DFT results

formula & symmetry & system & theory & result \\
\hline
RbHgSbSe3 & P21/c & (001) surface, 12.6 Å film & HSE06 & calculated smallest valence-to-conduction band gap at the same k-point 2.048 eV \\
InAlS2 & Ima2 & (010) surface, 4.5 Å film & HISS & calculated smallest valence-to-conduction band gap at the same k-point 2.894 eV \\
Ga2Si2O7 & C2/m, no. 12 & - & HISS & calculated smallest valence-to-conduction band gap at the same k-point 6.893 eV \\
Na2ZrCl6 & R-3 & - & r2SCAN+D3(BJ)-ATM & calculated smallest valence-to-conduction band gap at the same k-point 4.075 eV \\
AgCuF6 & R-3 & (11-20) surface, 5.2 Å film & HISS & calculated smallest valence-to-conduction band gap at the same k-point 2.893 eV; largest local spin magnetic moment μ_spin 0.087 μ_B \\
In3P2As & Pmn21 & (100) surface, 4.2 Å film & HSE06 & calculated smallest valence-to-conduction band gap at the same k-point 2.445 eV \\
Au2MgF8 & C2/m, no. 12 & - & rVV10 & calculated smallest valence-to-conduction band gap at the same k-point 1.532 eV \\
ordered Ge0.25Si0.75 & Pmmn, no. 59 & - & HSE12 & calculated smallest valence-to-conduction band gap at the same k-point 1.493 eV \\
AsP5 & Cm, no. 8 & - & rev-vdW-DF2 & calculated smallest valence-to-conduction band gap at the same k-point 0.319 eV \\
pyrite-type GeN2 & Pa-3 & - & HSE06 & calculated smallest valence-to-conduction band gap at the same k-point 4.504 eV \\
ZnNa2PH(010) & P2_1/m, no. 11 & 9.9 Å thick film & HSE06 & calculated smallest valence-to-conduction band gap at the same k-point 2.472 eV \\
Al3PAs2 & Imm2, no. 44 & - & PBE0@PBE & calculated smallest valence-to-conduction band gap at the same k-point 2.915 eV \\
LaInO3 & P21/m & - & HSE06 & calculated smallest valence-to-conduction band gap at the same k-point 4.267 eV \\
LiMgCl2Br & P21/m & (010) surface, 11.3 Å film & sX-LDA & calculated smallest valence-to-conduction band gap at the same k-point 5.376 eV \\
VCsCl6(110) & F-43m, no. 216 & 7.1 Å thick film & r2SCAN & calculated smallest valence-to-conduction band gap at the same k-point 1.216 eV \\
CuYSe2 & P3m1, no. 156 & - & r2SCAN & calculated smallest valence-to-conduction band gap at the same k-point 1.800 eV \\
TaInBaO5(110) & C2/c, no. 15 & 11.0 Å thick film & HSE12s & calculated smallest valence-to-conduction band gap at the same k-point 4.504 eV \\
Al2Ga2NP3(11-20) & P3m1, no. 156 & 5.5 Å thick film & HSE12 & calculated smallest valence-to-conduction band gap at the same k-point 2.331 eV \\
ZrTiAs2Te2 & Imm2 & (100) surface, 3.6 Å film & HSE06 & calculated smallest valence-to-conduction band gap at the same k-point 0.418 eV \\
Cs2SiH6 & P-3m1 & (11-20) surface, 5.7 Å film & HISS+SOC & calculated smallest valence-to-conduction band gap at the same k-point 3.065 eV \\
Ba3Se2Po(10-10) & P-3m1, no. 164 & 16.4 Å thick film & PBEsol & calculated smallest valence-to-conduction band gap at the same k-point 1.271 eV \\
Fr4OCl2(100) & I4/mmm, no. 139 & 5.8 Å thick film & PBEsol & calculated smallest valence-to-conduction band gap at the same k-point 1.018 eV \\
ordered Hg0.4Zn0.6Te(11-20) & R3m, no. 160 & 6.6 Å thick film & PBEsol & calculated smallest valence-to-conduction band gap at the same k-point 1.258 eV \\
RhLiRb2Br6(11-20) & P-3m1, no. 164 & 14.5 Å thick film & HSE06 & calculated smallest valence-to-conduction band gap at the same k-point 2.864 eV \\
CaRbCO3F(11-20) & P-6m2, no. 187 & 5.1 Å thick film & HSE06 & calculated smallest valence-to-conduction band gap at the same k-point 5.308 eV \\
BaTeSe2(001) & C2/c, no. 15 & 7.2 Å thick film & HSE12 & calculated smallest valence-to-conduction band gap at the same k-point 1.504 eV \\
TaTlSe3 & Pnma, no. 62 & - & HSE06 & calculated smallest valence-to-conduction band gap at the same k-point 0.954 eV \\
WMoSeTe3 & Pmn21 & sheet, 2 layers & HSEsol & calculated smallest valence-to-conduction band gap at the same k-point 1.250 eV \\
Al5P2As2Sb & R3m & - & HSE12 & calculated smallest valence-to-conduction band gap at the same k-point 1.747 eV; hole effective mass m_h* harmonically averaged over directions 0.289 m_0 \\
Mo2SeTe3 & P2/m & - & r2SCAN+rVV10 & calculated smallest valence-to-conduction band gap at the same k-point 1.010 eV \\
cubic NaO3Cl(001) & - & 9.9 Å thick film & HSE06 & calculated smallest valence-to-conduction band gap at the same k-point 6.999 eV \\
KZnP & P63/mmc & (11-20) surface, 10.1 Å film & PBEsol & calculated smallest valence-to-conduction band gap at the same k-point 1.304 eV \\